DFT results

According to derived from HSE06, and from the study of doping limits (r2SCAN+rVV10, against HSE06's band edges), AgBrSeZn in Pca21 has a width of the Fermi-level window between the doping limits of 0.98 eV.
At the derived from HSE06, and from the study of doping limits (r2SCAN+rVV10, against HSE06's band edges) level, CuHgInTe3 in Cm shows a width of the Fermi-level window between the doping limits of 0.46 eV.
At the derived from HSE06, and from the study of doping limits (r2SCAN, against HSE06's band edges) level, GeLiMgSe3 in P-31m shows a width of the Fermi-level window between the doping limits of 1.00 eV.
At the derived from HSE06, and from the study of doping limits (r2SCAN+rVV10, against HSE06's band edges) level, AlGaSe3TeZn in P1 shows a width of the Fermi-level window between the doping limits of 0.97 eV.
At the derived from HSE06, and from the study of doping limits (r2SCAN+rVV10, against HSE06's band edges) level, Li2Se2Zn in Pmn21 shows a width of the Fermi-level window between the doping limits of 1.58 eV.
At the derived from HSE06, and from the study of doping limits (r2SCAN+rVV10, against HSE06's band edges) level, GaInS3 in Cmc21 shows a width of the Fermi-level window between the doping limits of 2.11 eV.
According to derived from HSE06, and from the study of doping limits (r2SCAN, against HSE06's band edges), Mg3Si2Te6 in P-31c has a width of the Fermi-level window between the doping limits of 0.75 eV.
At the derived from HSE06, and from the study of doping limits (r2SCAN, against HSE06's band edges) level, HgSc2HfS6 in I41/amd shows a width of the Fermi-level window between the doping limits of 0.35 eV.
At the derived from HSE06, and from the study of doping limits (r2SCAN, against HSE06's band edges) level, Li15Mg3N7 in P3m1 shows a width of the Fermi-level window between the doping limits of 0.21 eV.
According to derived from HSE06, and from the study of doping limits (r2SCAN, against HSE06's band edges), InLiMg6S8 in Fm-3m has a width of the Fermi-level window between the doping limits of 1.09 eV.
At the derived from HSE06, and from the study of doping limits (r2SCAN, against HSE06's band edges) level, HgLi2S6SnZn2 in P-4 shows a width of the Fermi-level window between the doping limits of 0.30 eV.
At the derived from HSE06, and from the study of doping limits (r2SCAN+rVV10, against HSE06's band edges) level, luzonite-type In0.25Ga0.75As shows a width of the Fermi-level window between the doping limits of 2.28 eV.